{"compound": "amorphous GaZnO_x (Ga/Zn = 2/1)", "system": "Ga atom (bonded to 4 O; 3.11 Å from the defect) at an O vacancy (charge 0; the missing O was bonded to 2 Ga and 1 Zn; nearest metals Ga at 1.4 Å, Ga at 1.6 Å, Zn at 2.4 Å, Ga at 3.1 Å and Ga at 3.3 Å)", "method": "LAK on r2SCAN geometries", "remark": "such values missed their lab check; a learned potential made the glass", "quadrupole coupling C_Q of ⁷¹Ga [MHz]": -8.1}
{"compound": "ruthenium (0001) bearing a complete H adlayer in the fcc positions", "system": "C atom (in C16H40N4Ta, which has no bond to the surface; bonded to 3 H and C; one of 9 alike) of reacted Ta(NtBu)(NEt2)3 (turned into C16H40N4Ta (with H from the slab, with no bond to the surface)), coverage 0.63 per nm²", "method": "r2SCAN on r2SCAN+rVV10 geometries", "remark": "other products may be lower", "Bader charge of C (ground state) [e]": 0.05, "range of the initial-state C 1s shifts over the like atoms (highest less lowest) [eV]": 0.72}
{"compound": "the gas-phase dissociative electron attachment e⁻ + ScCl2(OtBu) → ScCl2⁻ + OtBu", "method": "ωB97M-V//ωB97X-D3(BJ)", "remark": "not checked against measurements; unsure, as CCSD(T) disagrees", "thermochemical threshold energy at 0 K [eV]": 3.55}
{"compound": "surface reaction Rh(CH₂CHCHCH₂)(ads) + O(ads) → Rh(CH₂CHCHCH)(ads) + OH(ads) on Rh(100)", "method": "optB88-vdW//rev-vdW-DF2", "remark": "the same calculation in rev-vdW-DF2 missed its lab check", "activation barrier from the separately adsorbed reactants [eV]": 1.32}
{"compound": "TaC", "space_group": "Fm3̄m", "system": "substitutional In impurity at the C site, rich limits set by the pure elements or spontaneous vacancies, ignoring other compounds", "method": "RPBE on r2SCAN geometries", "remark": "not checked against measurements", "solution energy (Ta-rich, In from bulk In) [eV]": 7.99, "solution energy (C-rich, In from bulk In) [eV]": 8.41}
{"compound": "Si₂N₂O", "space_group": "Cmc2₁", "system": "Sb interstitial, in the lowest form on its migration path", "method": "DFT-PBEsol", "remark": "a rival form or path lies close; not checked against measurements", "lowest principal value of the elastic dipole (positive if it expands the crystal) (charge -1, Fermi level at the valence band top) [eV]": 8.4, "middle principal value of the elastic dipole (positive if it expands the crystal) (charge -1, Fermi level at the valence band top) [eV]": 12.6, "highest principal value of the elastic dipole (positive if it expands the crystal) (charge -1, Fermi level at the valence band top) [eV]": 29.7}
{"compound": "bare Ir(111)", "system": "band of the O-H stretch of weakly hydrogen-bonded OH bonded to two Ir (one mode per cell) at the reacting site after the step H2O → OH* + H* (H2O dissociates at a bond to H), 1.0 nm² cell", "method": "DFT-PBEsol", "remark": "the product may have lower forms", "mean length of the stretching bonds [Å]": 0.988}
{"compound": "isolated slab with 6 metal-atom layers built from bulk ferroelectric Pca21 ZrO₂ in the (010) orientation", "system": "polar axis c, 2×1 cell, bare, doped with 1 Sr for Zr and 1 O vacancy per 54 Å² cell, dopants in the second cation layer", "method": "one-shot HSE06 on r2SCAN+rVV10 orbitals and geometries", "remark": "not checked against measurements; the k-mesh can miss a band edge", "ionisation energy (face near the dopants) [eV]": 8.00, "ionisation energy (far face) [eV]": 8.81, "electron affinity (face near the dopants) [eV]": 2.79, "electron affinity (far face) [eV]": 3.60, "calculated band gap (counting any surface states) [eV]": 5.2}
{"compound": "protonolysis reaction WO₂Cl₂(g) + CH₃CH₂OH(g) → WO₂(CH₃CH₂O)Cl(g) + HCl(g)", "method": "ωB97X-D3(BJ)", "reaction entropy at 298 K and 1 bar [J/(mol K)]": -15.3, "zero-point contribution to the reaction enthalpy [kJ/mol]": -10.2}
{"compound": "baddeleyite-type HfO₂", "system": "vacancy–vacancy defect pair (Va_Hf–Va_O), on the O site with 3 Hf neighbours at a mean 2.08 Å, net spin 1 μB at charge +1 and 0 μB at charge 0", "method": "DD-r2SCAN", "remark": "such barriers missed their lab check, and real ones can be far lower", "Marcus capture barrier (electron capture at charge +1) [eV]": 1.45}
{"compound": "amorphous InGaO_x (In/Ga = 2/1)", "system": "In atom (bonded to 6 O; to 5 O without the defect; 2.07 Å from the defect) at an O vacancy (charge +2; the missing O was bonded to 3 In and 1 Ga; nearest metals Ga at 1.8 Å, In at 2.1 Å, In at 2.1 Å, In at 2.6 Å and Ga at 3.8 Å)", "method": "LAK on r2SCAN geometries", "remark": "such values missed their lab check, which had only other elements; a learned potential made the glass; includes a lasting rearrangement of the glass", "quadrupole coupling C_Q of ¹¹⁵In [MHz]": -174}
{"compound": "one Sr atom on free-standing monolayer 1T-PtSe2 with two Se vacancies, one in each face and as close as they can be", "method": "rev-vdW-DF2 on r2SCAN+rVV10 geometries", "remark": "the same calculation in r2SCAN+rVV10 missed its lab check", "binding energy (at its deepest site, against the free atom, positive if bound) [eV]": 4.43, "energy relative to the free atom (at the transition state for passing through) [eV]": -2.82, "energy relative to an adatom on the pristine sheet (at its deepest site) [eV]": -2.19, "energy relative to an adatom on the pristine sheet (at the transition state for passing through) [eV]": -0.59}
{"compound": "wurtzite AlN", "space_group": "P6₃mc", "system": "Ca–Hf defect pair (Ca_Al–Hf_Al), in its lowest form at each charge", "method": "DFT-HSE06", "remark": "not checked against measurements", "lowest principal value of the elastic dipole (positive if it expands the crystal) (charge -1, Fermi level at the valence band top) [eV]": 16.8, "middle principal value of the elastic dipole (positive if it expands the crystal) (charge -1, Fermi level at the valence band top) [eV]": 35.8, "highest principal value of the elastic dipole (positive if it expands the crystal) (charge -1, Fermi level at the valence band top) [eV]": 37.0}
{"compound": "(0001)-oriented α-Al₂O₃ with a bare surface", "system": "band of the antisymmetric Al-O stretch of O bonded to three Al and Mo (mixed with the Al-F stretch of F bonded to Al and Mo; the lower in wavenumber of 2 such; one mode per cell) at the reacting site after the step MoF6 → MoF5* + F*, 1.4 nm² cell", "method": "DFT-PBEsol", "remark": "such values missed their lab check in r2SCAN+rVV10; the product may have lower forms; less sure, as it couples to atoms that were held", "harmonic wavenumber [cm-1]": 723}
{"compound": "a-InGaZnO₄ with OH coverage of 6.9 nm⁻²", "system": "C atom (bonded to 3 H and N; one of 10 alike) of intact adsorbed Ta(NMe2)5, coverage 0.86 per nm²", "method": "r2SCAN ΔSCF on r2SCAN+rVV10 geometries", "remark": "not checked against measurements; one small patch, and a learned potential made the glass; the surface is metastable, as it has a lower form; at best metastable, as a reacted form is lower", "core-level C 1s binding-energy shift (relative to C bonded to 3 H and N in gaseous Ta(NMe2)5) [eV]": -0.77, "initial-state part of the C 1s shift (relative to C bonded to 3 H and N in gaseous Ta(NMe2)5) [eV]": 0.42}
{"compound": "Si dangling bond back-bonded to three Si atoms near the Al₂O₃/Si(001) interface", "system": "0.9 Å into the Si from interface 1, the upper (001) face of Si against Al2O3, total charge 0, reaction: Si-H → bare Si + H on a nearby anion", "method": "DFT-r2SCAN", "remark": "one path at one site in one model; only H's modes are counted; the same calculation in HSE06 missed its lab check", "zero-point correction to the forward barrier (with hydrogen) [eV]": -0.082, "zero-point correction to the forward barrier (with deuterium) [eV]": -0.058, "zero-point correction to the reverse barrier (with hydrogen) [eV]": -0.170, "zero-point correction to the reverse barrier (with deuterium) [eV]": -0.120, "zero-point correction to the reaction energy (with hydrogen) [eV]": 0.088, "zero-point correction to the reaction energy (with deuterium) [eV]": 0.062}
{"compound": "amorphous InGaO_x (In/Ga = 1/5)", "system": "Ga atom (neighbours O at 1.90, 1.91, 1.97, 2.00 and 2.03 Å; H at 2.02 Å; nearest metal Ga at 2.81 Å; 1.86 Å from the defect) at an O vacancy holding one H (charge 0; as H on metal; the missing O was bonded to 3 Ga; nearest metals Ga at 1.9 Å, Ga at 1.9 Å, Ga at 2.5 Å, Ga at 3.3 Å and Ga at 3.5 Å)", "method": "DFT-r2SCAN", "remark": "not checked against measurements; a learned potential made the glass; this method's Ga and In couplings were 30 to 70% too small in two measured radicals; the isotropic part lacks core polarization; this form is never the stable one in HSE06", "isotropic ⁶⁹Ga hyperfine coupling [MHz]": 87.4, "principal ⁶⁹Ga hyperfine value (smallest in size) [MHz]": 83.5, "principal ⁶⁹Ga hyperfine value (middle in size) [MHz]": 83.7, "principal ⁶⁹Ga hyperfine value (largest in size) [MHz]": 95.0}
{"compound": "(101)-oriented α-cristobalite SiO₂ with a single-silanol surface concentration of 4.9 × 10¹⁴ cm⁻²", "system": "O atom (in Cl2H2O2W; bonded to H and W; accepting an H bond from O; one of 2 alike) of the adsorbed product of the step O-WCl3(OH)* + H2O → O-WCl2(OH)2* + HCl (earlier: WCl5 binds at O-H and loses Cl as HCl, then H2O replaces the grafted group's Cl with OH, releasing HCl), coverage 0.61 per nm²", "method": "HSE06 ΔSCF on r2SCAN+rVV10 geometries", "remark": "not checked against measurements; the product may have lower forms", "core-level O 1s binding-energy shift (relative to O bonded to 2 H in gaseous H2O) [eV]": -2.02}
{"compound": "amorphous InGaZnO₄ capped with amorphous Al₂O₃", "system": "O atom (bonded to 1 H at 0.97 Å, 1 Ga at 2.08 Å, 1 Zn at 2.23 Å and 1 In at 2.26 Å; bonded to the added H; 0.9 Å into the amorphous InGaZnO4 from the interface) at an O vacancy with added H and F (charge +2; 0.6 Å into the amorphous InGaZnO4 from the interface) in a stack", "method": "HSE06 ΔSCF", "remark": "atoms' shifts narrowly missed their lab check; one small model of the interface; includes a wider rearrangement of the stack; an unsure alignment", "core-level O 1s binding-energy shift (relative to the mean line inside the amorphous InGaZnO4 without the defect) [eV]": 1.94}
{"compound": "amorphous mixed oxide of indium, gallium and zinc in the atomic proportions 4:1:1", "system": "O atom (bonded to 2 In and 1 Ga; 3.98 Å from the defect) at an O vacancy with one H 3.5 Å away (charge -1; as H on metal; the missing O was bonded to 2 In and 1 Ga; the metals nearest to the vacant site are In at 1.7 Å, In at 1.8 Å, In at 2.1 Å, In at 3.0 Å and In at 3.6 Å)", "method": "DFT-r2SCAN", "remark": "such values missed their lab check; a learned potential made the glass; it may ionize in a larger cell; metals trap two of the electrons, and in HSE06 such forms are almost never as stable as charge +1", "quadrupole coupling C_Q of ¹⁷O [MHz]": 4.93, "field-gradient asymmetry η": 0.32}
{"compound": "gaseous Co(EtCp)F", "system": "name: (ethylcyclopentadienyl)fluorocobalt", "method": "PBE0-D3(BJ)//ωB97X-D3(BJ)", "remark": "not checked against measurements", "vertical ionization energy [eV]": 8.30, "vertical electron affinity [eV]": 1.01, "adiabatic electron affinity [eV]": 1.14, "anion vertical detachment energy [eV]": 1.19}
{"compound": "(224̄3) twin grain boundary in WC-structured TaN", "method": "PBEsol + Landauer transport", "remark": "the same calculation in r2SCAN missed its lab check on pure metals' clean boundaries; sensitive to the cell, as the crystal has few channels; its magnetic state is unsure", "specific resistance of one spin channel alone (spin up) [fΩ m²]": 160, "specific resistance of one spin channel alone (spin down) [fΩ m²]": 161}
{"compound": "the aqueous cleavage of the Si-O bond of Si-OH at a bridgehead of the cage Si(OSiH2O)3SiH (a cluster model of SiO2) by H3PO4", "system": "3 further explicit waters, etchant at 1 mol/L, associative path", "method": "r2SCAN-D4/SMD//B3LYP-D4", "remark": "this method missed its lab check", "Gibbs energy barrier at 25 °C (largest rise from the reactants or any minimum reached first) [kJ/mol]": 62.6, "log10 of the Eyring rate per bond in s⁻¹ (25 °C, 1 mol/L of etchant)": 1.8}
{"compound": "ordered AlSb₀.₁₂₅As₀.₈₇₅", "space_group": "F4̄3m", "system": "substitutional Mn impurity at the Al site, an ordered alloy, on the 16e site with 3 As + 1 Sb neighbours at a mean 2.49 Å", "method": "r2SCAN with HSE06 band edges", "remark": "less sure for a partly filled d or f shell; this method missed its lab check", "transition level above valence band (0/-1) [eV]": 0.84, "transition level below conduction band (0/-1) [eV]": 0.82}
{"compound": "HfSiO₄", "space_group": "I4₁/amd", "system": "substitutional Cu impurity at the Si site", "method": "DFT-r2SCAN", "distance from the Cu atom to its nearest neighbour, O (charge -1) [Å]": 1.81, "displacement of the Cu atom from the lattice site (charge -1) [Å]": 0.00, "distance from the Cu atom to its nearest neighbour, O (charge -2) [Å]": 1.84, "displacement of the Cu atom from the lattice site (charge -2) [Å]": 0.05, "distance from the Cu atom to its nearest neighbour, O (charge -3) [Å]": 1.87, "displacement of the Cu atom from the lattice site (charge -3) [Å]": 0.06}
{"compound": "the reaction MoCp2Cl2* + SiH3* → MoCp2Cl* + SiH3Cl* on Mo(110)", "method": "harmonic transition-state theory on rev-vdW-DF2", "remark": "this method missed its lab check on barriers; an adsorbate's ring lies on the surface, and has nearly left its metal; the barrier may be far too high, as the path may not begin at the reactant's lowest pose; only an estimate, as no saddle converged", "log10 of the backward rate constant in s⁻¹ (300 °C, per site at unit coverages)": -21.0}
{"compound": "a-HfAl₂O₅", "system": "one H2 molecule, at one cell's bottleneck, in a ring of 3 Al, 2 Hf and 5 O atoms, centred 1.59 Å from the nearest atom of the undisturbed glass, closest contact H to O 1.93 Å, at the transition state", "method": "r2SCAN+rVV10", "remark": "a learned potential made the glass; bonds of the glass change; for the intact gas, which may also react with the glass", "harmonic wavenumber of the guest with the glass held still (highest mode) [cm-1]": 4370, "harmonic wavenumber of the guest with the glass held still (2nd highest mode) [cm-1]": 1010, "harmonic wavenumber of the guest with the glass held still (3rd highest mode) [cm-1]": 880, "harmonic wavenumber of the guest with the glass held still (4th highest mode) [cm-1]": 680, "harmonic wavenumber of the guest with the glass held still (5th highest mode) [cm-1]": 550}
{"compound": "baddeleyite (ZrO₂)", "system": "Al–H defect pair (Al_Zr–Hᵢ), charge -1, spin 1/2, about C1 symmetry, nucleus: Zr with 7 O at 2.07 to 2.32 Å, 3.32 Å from the atom with the most spin", "method": "DFT-HSE06", "remark": "this charge is never the stable one", "net spin on the atom (in its Voronoi cell) [electrons]": 0.075, "net s spin on the atom (in its PAW sphere) [electrons]": 0.004, "net d spin on the atom (in its PAW sphere) [electrons]": 0.052}
{"compound": "(100)-oriented TiN with 8.4 × 10¹⁴ oxygen atoms/cm² added to its bare surface", "system": "recoil ejection of TiO from the surface, kick along the outward normal to the group TiO as a whole with ligands that it shared with its neighbours, which has 5 Ti-N and 1 O-Ti bonds to the surface and whose Ti lies 1.80 Å below the highest atom, 0.71 nm² cell at 0 K, one trajectory after a recoil of 13.85 eV", "method": "r2SCAN molecular dynamics", "force pulling the TiO back (at 83.65 fs) [eV/Å]": 1.64, "force pulling the TiO back (at 104.53 fs) [eV/Å]": 1.36, "force pulling the TiO back (at 124.18 fs) [eV/Å]": 1.11, "force pulling the TiO back (at 152.25 fs) [eV/Å]": 0.46, "force pulling the TiO back (at 183.1 fs) [eV/Å]": 0.26}
{"compound": "4H-SiC", "space_group": "P63mc", "system": "B on Si's site next to interstitial C, in its lowest form at each charge", "method": "DFT-r2SCAN", "remark": "not checked against measurements", "relaxation volume (charge 0) [Å³]": 2.9, "slope of the formation energy with tensile biaxial strain in the (001) plane (charge 0) [meV/%]": -89, "slope of the formation energy with tensile strain under uniaxial stress along [100] (charge 0, minimum over orientations) [meV/%]": -99, "slope of the formation energy with tensile strain under uniaxial stress along [100] (charge 0, maximum over orientations) [meV/%]": 92}
{"compound": "wurtzite GaN", "space_group": "P63mc", "system": "B on Ga's site next to a vacancy of Ga, in its lowest form at each charge", "method": "DFT-HSE06", "remark": "the spin is unsure; it may have changed its form; not checked against measurements", "change in formation energy at a hydrostatic volume change of -1.5% (charge 0) [meV]": -203, "change in formation energy at -2% biaxial strain in the (001) plane (charge 0) [meV]": -422, "change in formation energy at -1% strain under uniaxial stress along [100] in the most favourable orientation (charge 0) [meV]": -98}
{"compound": "GaAs(110), with one OH on each top Ga and one H on each top As", "system": "band of the rock of CH3 bonded to Si (the 3rd highest in wavenumber of 3 such; one mode per cell) at the reacting site after the step O-H* + SiMe3(NMe2) → O-SiMe3* + HNMe2, 1.4 nm² cell", "method": "rev-vdW-DF2", "remark": "the product may have lower forms", "harmonic wavenumber [cm-1]": 659}